| compound | space group | case | measured | functional | result |
|---|---|---|---|---|---|
| trigonal ordered AlP$_{0.5}$Sb$_{0.5}$ | P3m1, trigonal | biaxial ε$_∥$ = +2%, (0001) plane | - | PBEsol on HSE06 bands with spin–orbit coupling | electron mobility at 300 K (mean over directions) 1598 cm²/(V s); electron mobility at 300 K (in the strained plane, on average) 1748 cm²/(V s); electron mobility at 300 K (normal to the strained plane) 1298 cm²/(V s); hole mobility at 300 K (mean over directions) 521.3 cm²/(V s); hole mobility at 300 K (in the strained plane, on average) 713.5 cm²/(V s); hole mobility at 300 K (normal to the strained plane) 137.0 cm²/(V s) |
| rhombohedral BeSeTeZn | R3m, rhombohedral | +3% strain applied along the [1$\bar{1}$00] axis | - | PBEsol on HSE06 bands with spin–orbit coupling | electron mobility at 300 K (mean over directions) 644.6 cm²/(V s); electron mobility at 300 K (along the stress) 661.8 cm²/(V s); electron mobility at 300 K (across the stress, on average) 636.0 cm²/(V s); hole mobility at 300 K (mean over directions) 177.5 cm²/(V s); hole mobility at 300 K (along the stress) 152.6 cm²/(V s); hole mobility at 300 K (across the stress, on average) 190.0 cm²/(V s) |
| trigonal MgSeTe$_2$Zn$_2$ | P3m1, trigonal | - | - | PBEsol on HSE06 bands with spin–orbit coupling | electron mobility at 300 K (mean over directions) 581.8 cm²/(V s); electron mobility at 300 K (in the basal plane) 573.1 cm²/(V s); electron mobility at 300 K (along c) 599.0 cm²/(V s); hole mobility at 300 K (mean over directions) 78.88 cm²/(V s); hole mobility at 300 K (in the basal plane) 113.6 cm²/(V s); hole mobility at 300 K (along c) 9.438 cm²/(V s) |
| tetragonal N$_2$OTi$_2$ | I4/mmm, tetragonal | - | - | PBEsol on HSE06 bands with spin–orbit coupling | electron mobility at 300 K (mean over directions) 303.3 cm²/(V s); electron mobility at 300 K (in the basal plane) 454.0 cm²/(V s); electron mobility at 300 K (along c) 1.905 cm²/(V s); hole mobility at 300 K (mean over directions) 134.2 cm²/(V s); hole mobility at 300 K (in the basal plane) 200.4 cm²/(V s); hole mobility at 300 K (along c) 1.806 cm²/(V s) |
| InAl3As4 | Amm2 | - | - | PBEsol on HSE06 bands with spin–orbit coupling | electron mobility at 300 K (mean over directions) 395.4 cm²/(V s); hole mobility at 300 K (mean over directions) 272.7 cm²/(V s) |
| tetragonal ordered Sc$_{0.5}$In$_{0.5}$N | I4$_1$/amd, tetragonal | - | - | PBEsol on HSE06 bands with spin–orbit coupling | electron mobility at 300 K (mean over directions) 804.9 cm²/(V s); electron mobility at 300 K (in the basal plane) 616.1 cm²/(V s); electron mobility at 300 K (along c) 1182 cm²/(V s); electron mobility at 300 K (in the strained plane, on average) 616.1 cm²/(V s); electron mobility at 300 K (normal to the strained plane) 1182 cm²/(V s) |
| tetragonal AlBGa$_2$N$_4$ | P$\bar{4}$2m, tetragonal | applied [100]–[001] shear of +0.75% | - | PBEsol on HSE06 bands with spin–orbit coupling | electron mobility at 300 K (mean over directions) 851.8 cm²/(V s); hole mobility at 300 K (mean over directions) 84.12 cm²/(V s) |
| orthorhombic ordered Mg$_{0.5}$Zn$_{0.5}$O | Pmmn, orthorhombic | biaxial ε$_∥$ = -1.5%, (100) plane | - | PBEsol on HSE06 bands with spin–orbit coupling | electron mobility at 300 K (mean over directions) 241.3 cm²/(V s); electron mobility at 300 K (in the strained plane, on average) 254.2 cm²/(V s); electron mobility at 300 K (normal to the strained plane) 215.5 cm²/(V s) |
| bulk Janus 3R-MoSSe | - | P = 6 GPa | - | PBEsol on HSE06 bands with spin–orbit coupling | electron mobility at 300 K (mean over directions) 263.9 cm²/(V s); electron mobility at 300 K (in the basal plane) 239.7 cm²/(V s); electron mobility at 300 K (along c) 312.3 cm²/(V s); hole mobility at 300 K (mean over directions) 371.3 cm²/(V s); hole mobility at 300 K (in the basal plane) 478.7 cm²/(V s); hole mobility at 300 K (along c) 156.4 cm²/(V s) |
| wurtzite AlN | P63mc | - | electron mobility 426 cm²/(V s), electron mobility 425 cm²/(V s), hole mobility 14 cm²/(V s) (298 K) | PBEsol on HSE06 bands with spin–orbit coupling | electron mobility at 300 K (mean over directions) 844.0 cm²/(V s); electron mobility at 300 K (in the basal plane) 973.0 cm²/(V s); electron mobility at 300 K (along c) 585.8 cm²/(V s); electron mobility at 300 K (along the stress) 585.8 cm²/(V s); electron mobility at 300 K (across the stress, on average) 973.0 cm²/(V s); hole mobility at 300 K (mean over directions) 72.93 cm²/(V s) |
| periclase (magnesium oxide) | - | biaxial ε$_∥$ = +1.2%, (110) plane | unstrained MgO (Fm-3m): electron mobility 10 cm²/(V s) | PBEsol on HSE06 bands with spin–orbit coupling | electron mobility at 300 K (mean over directions) 296.6 cm²/(V s); electron mobility at 300 K (in the strained plane, on average) 297.0 cm²/(V s); electron mobility at 300 K (normal to the strained plane) 295.8 cm²/(V s) |
| InN | F-43m | - | electron mobility 220 cm²/(V s) (zincblende, 300 K); InN (wurtzite, P63mc): hole mobility 30 cm²/(V s) (300 K) | PBEsol on HSE06 bands with spin–orbit coupling | electron mobility at 300 K (mean over directions) 11470 cm²/(V s); electron mobility at 300 K (along the stress) 11470 cm²/(V s); electron mobility at 300 K (across the stress, on average) 11470 cm²/(V s); hole mobility at 300 K (mean over directions) 96.27 cm²/(V s); hole mobility at 300 K (along the stress) 96.27 cm²/(V s); hole mobility at 300 K (across the stress, on average) 96.27 cm²/(V s) |
| hexagonal GeLiN | P6$_3$mc, hexagonal | - | - | PBEsol on HSE06 bands with spin–orbit coupling | electron mobility at 300 K (mean over directions) 113.2 cm²/(V s); electron mobility at 300 K (in the basal plane) 125.7 cm²/(V s); electron mobility at 300 K (along c) 88.24 cm²/(V s); hole mobility at 300 K (mean over directions) 30.84 cm²/(V s); hole mobility at 300 K (in the basal plane) 24.16 cm²/(V s); hole mobility at 300 K (along c) 44.21 cm²/(V s) |
| tetragonal AlBN$_2$ | P$\bar{4}$m2, tetragonal | P = 2.5 GPa | - | PBEsol on HSE06 bands with spin–orbit coupling | electron mobility at 300 K (mean over directions) 691.5 cm²/(V s); electron mobility at 300 K (in the basal plane) 811.8 cm²/(V s); electron mobility at 300 K (along c) 450.9 cm²/(V s); hole mobility at 300 K (mean over directions) 95.33 cm²/(V s); hole mobility at 300 K (in the basal plane) 108.5 cm²/(V s); hole mobility at 300 K (along c) 68.92 cm²/(V s) |
| rhombohedral BeK$_4$P$_2$ | R$\bar{3}$m, rhombohedral | - | - | PBEsol on HSE06 bands with spin–orbit coupling | electron mobility at 300 K (mean over directions) 74.07 cm²/(V s); electron mobility at 300 K (in the basal plane) 77.29 cm²/(V s); electron mobility at 300 K (along c) 67.63 cm²/(V s) |
| monoclinic AlB$_3$N$_4$ | Pm, monoclinic | -1.5% strain applied along the [001] axis | - | PBEsol on HSE06 bands with spin–orbit coupling | electron mobility at 300 K (mean over directions) 81.00 cm²/(V s); electron mobility at 300 K (along the stress) 55.50 cm²/(V s); electron mobility at 300 K (across the stress, on average) 93.74 cm²/(V s); hole mobility at 300 K (mean over directions) 34.20 cm²/(V s); hole mobility at 300 K (along the stress) 52.21 cm²/(V s); hole mobility at 300 K (across the stress, on average) 25.20 cm²/(V s) |
| wurtzite beryllium oxide | P6$_3$mc, hexagonal | +1% strain applied along the [11$\bar{2}$0] axis | - | PBEsol on HSE06 bands with spin–orbit coupling | electron mobility at 300 K (mean over directions) 460.8 cm²/(V s); electron mobility at 300 K (along the stress) 462.4 cm²/(V s); electron mobility at 300 K (across the stress, on average) 460.0 cm²/(V s) |
| trigonal ordered In$_{0.25}$Al$_{0.75}$N | P3m1, trigonal | biaxial ε$_∥$ = +0.8%, (0001) plane | - | PBEsol on HSE06 bands with spin–orbit coupling | electron mobility at 300 K (mean over directions) 512.0 cm²/(V s); electron mobility at 300 K (in the strained plane, on average) 539.9 cm²/(V s); electron mobility at 300 K (normal to the strained plane) 456.1 cm²/(V s); hole mobility at 300 K (mean over directions) 24.27 cm²/(V s); hole mobility at 300 K (in the strained plane, on average) 36.40 cm²/(V s); hole mobility at 300 K (normal to the strained plane) 0.020 cm²/(V s) |
| rhombohedral GaSe$_3$Y | R3m, rhombohedral | - | - | PBEsol on HSE06 bands with spin–orbit coupling | electron mobility at 300 K (mean over directions) 318.9 cm²/(V s); electron mobility at 300 K (in the basal plane) 344.2 cm²/(V s); electron mobility at 300 K (along c) 268.5 cm²/(V s); hole mobility at 300 K (mean over directions) 32.31 cm²/(V s); hole mobility at 300 K (in the basal plane) 44.44 cm²/(V s); hole mobility at 300 K (along c) 8.045 cm²/(V s) |
| Na2PH | I4mm | - | - | PBEsol on HSE06 bands with spin–orbit coupling | electron mobility at 300 K (mean over directions) 98.03 cm²/(V s); electron mobility at 300 K (in the basal plane) 113.2 cm²/(V s); electron mobility at 300 K (along c) 67.79 cm²/(V s) |
| orthorhombic ordered Ga$_{0.5}$Al$_{0.5}$BN$_2$ | Amm2, orthorhombic | - | - | PBEsol on HSE06 bands with spin–orbit coupling | electron mobility at 300 K (mean over directions) 287.5 cm²/(V s); electron mobility at 300 K (in the strained plane, on average) 198.7 cm²/(V s); electron mobility at 300 K (normal to the strained plane) 465.0 cm²/(V s); hole mobility at 300 K (mean over directions) 150.8 cm²/(V s); hole mobility at 300 K (in the strained plane, on average) 175.2 cm²/(V s); hole mobility at 300 K (normal to the strained plane) 102.2 cm²/(V s) |
| trigonal Al$_3$AsSb$_2$ | P3m1, trigonal | - | - | PBEsol on HSE06 bands with spin–orbit coupling | electron mobility at 300 K (mean over directions) 2710 cm²/(V s); electron mobility at 300 K (in the basal plane) 2938 cm²/(V s); electron mobility at 300 K (along c) 2253 cm²/(V s); hole mobility at 300 K (mean over directions) 759.4 cm²/(V s); hole mobility at 300 K (in the basal plane) 1049 cm²/(V s); hole mobility at 300 K (along c) 180.0 cm²/(V s) |
| tetragonal ordered Cs$_{0.5}$Rb$_{0.5}$LiSe | P4mm, tetragonal | - | - | PBEsol on HSE06 bands with spin–orbit coupling | electron mobility at 300 K (mean over directions) 80.01 cm²/(V s); electron mobility at 300 K (in the basal plane) 81.03 cm²/(V s); electron mobility at 300 K (along c) 77.98 cm²/(V s) |
| tetragonal H$_4$Li$_2$Pt | I4/mmm, tetragonal | - | - | PBEsol on HSE06 bands with spin–orbit coupling | electron mobility at 300 K (mean over directions) 93.99 cm²/(V s); electron mobility at 300 K (in the basal plane) 108.1 cm²/(V s); electron mobility at 300 K (along c) 65.81 cm²/(V s) |